crystal & system & functional & remark & ΔEB(N 1s) relative to gas-phase 3DMAS (N bound to 2 C and Si) [eV] \\
\hline
fluorinated m-HfO2(-111) at a coverage of 18.3 F atoms nm⁻² & N atom (bonded to 2 C and Si, and to Hf of the surface; one of 2 alike) of intact adsorbed SiH(NMe2)3, coverage = 0.76/nm2 & HSE06 ΔSCF on r2SCAN+rVV10 geometries & not checked against measurements; the surface is metastable, as it has a lower form; a bond of the surface opens & 2.95 \\